Calculated properties

Task: estimate the HSE06 ΔSCF on r2SCAN+rVV10 geometries result for an N atom (in C8H24N4Zr; bonded to 2 C and Zr; one of 3 alike) of reacted Zr(NMe2)4 (split into C6H18ClN3Zr (with Cl from the slab, with no bond to the surface) and C2H6N (on Si)) on Si(100)-(2×1), with one Cl on each dimer atom (coverage 0.85 per nm²) (remark: its lab check passed, but had no case like this; other products may be lower).
Answer: core-level N 1s binding energy (from the vacuum level of the adsorbate-free surface, calibrated to one measured line) 403.01 eV

Task: estimate the r2SCAN+rVV10//rev-vdW-DF2 result for the elementary step Al(CH3)Br2* + * → Al(CH3)Br* + Br* on Mo(110) (remark: the same calculation in rev-vdW-DF2 missed its lab check; no saddle, as the path falls straight to the products; a reactant or product has no intact minimum; further bonds break past the saddle).
Answer: energy of the proposed path's top relative to the gas-phase reactant -3.14 eV

Task: estimate the r2SCAN-D4/SMD//B3LYP-D4 with no outer waters result for the aqueous equilibrium [Co(H2O)6]²⁺ + C2H6O2 ⇌ [Co(C2H6O2)(H2O)4]²⁺ + 2 H2O (ligand, in any protonation state: ethylene glycol) (remark: the same calculation in ωB97M-V/SMD missed its lab check; the method's mean absolute error on like measurements is 8.8 log units).
Answer: log10 of the binding constant at 25 °C 0.4

Q: What does ωB97M-V/C-PCM//B3LYP-D4 with no outer waters give for the aqueous half-reaction [Ce(OH)4(H2O)2] + H⁺ + e⁻ ⇌ [Ce(OH)3(H2O)3] (remark: the same calculation in ωB97M-V/SMD missed its lab check)?
A: The standard reduction potential vs SHE is 0.85 V.

Q: What does optB86b-vdW give for a 0°-aligned ZrS2-on-GaSe heterobilayer with AbbA-BcA stacking order (site letters run upward, cations lowercase and anions uppercase, layers constrained to equal in-plane lattice constants) (remark: not checked against measurements; sensitive to the choice of valence shells)?
A: The interlayer spacing between the facing atomic planes is 3.075 Å.

Q: What does r2SCAN-D4//PBE0-D3(BJ) give for the gas-phase reaction AlCl2(OMe) → AlHCl2 + HCHO (remark: not checked against measurements; the saddle lies below the separated products)?
A: The activation enthalpy at 298 K (one step) is 173.8 kJ/mol.

Task: estimate the r2SCAN+rVV10 result for the InP(110) surface carrying 1.4 adsorbed fluorine atoms per nm², with no adsorbates beforehand (1.47 nm² slab cell) (remark: from a provisional projection).
Answer: mean ICOHP of the intact back bonds to In before the modification (surface P bonded to 1 F of the added atoms) -4.80 eV and mean ICOHP of the intact back bonds to In after the modification (surface P bonded to 1 F of the added atoms) -4.22 eV

Task: estimate the r2SCAN-D4/SMD//B3LYP-D4 result for Si–O scission in Si(OH)3-OH by H3PO4(aq) (3 added explicit waters, c(etchant) = 1 mol/L, along the associative path) (remark: this method missed its lab check; the change with temperature is unreliable).
Answer: log10 of the Eyring rate per bond in s⁻¹ (80 °C, 1 mol/L of etchant) 3.4 and log10 of the Eyring rate per bond in s⁻¹ (160 °C, 1 mol/L of etchant) 3.1